Calculations on fluorite-type Ga2Pt (space group Fm-3m) (ε_biax = +1.6% in the (001) plane) with r²SCAN yield a lowest optical phonon at the zone centre (negative if imaginary) of 156.7 cm⁻¹.
Calculations on cubic CaHfO3 (calcium hafnium oxide) (space group Pm-3m) (with the lattice vectors of SrHfO3) with GGA-PBE yield a lowest optical phonon at the zone centre (negative if imaginary) of -156.9 cm⁻¹, a mean electronic relative permittivity of 4.432, a long-wavelength refractive index (mean over directions) of 2.105 and a birefringence (extraordinary less ordinary index) of 0.000.
Calculations on tetragonal ZnCaO2 (space group P-4m2) (ε_biax = -0.75% in the (001) plane) with rigid-ion Morse (force field) (remark: doubtful: it relaxed to a cell whose proportions differ from the given one's by over 8%) yield a lowest optical phonon at the zone centre (negative if imaginary) of 171.5 cm⁻¹.
Calculations on rhombohedral TaTiC2 (space group R-3m) with r²SCAN yield a lowest optical phonon at the zone centre (negative if imaginary) of 180.7 cm⁻¹.
With PBE+D3, we obtain for tetragonal Ag2Na2SeTe (space group P4mm) a lowest optical phonon at the zone centre (negative if imaginary) of 53.81 cm⁻¹.
With GGA-PBE, we obtain for WC-type VN (space group P-6m2) a lowest optical phonon at the zone centre (negative if imaginary) of 544.5 cm⁻¹.
Calculations on SrZrN2 (space group R-3m) (-0.8% biaxial strain in the (0001) plane) with BLYP yield a lowest optical phonon at the zone centre (negative if imaginary) of 38.83 cm⁻¹.
Calculations on monoclinic Ni3Co2Fe (space group P2/m) with EAM (force field) yield a lowest optical phonon at the zone centre (negative if imaginary) of 109.2 cm⁻¹.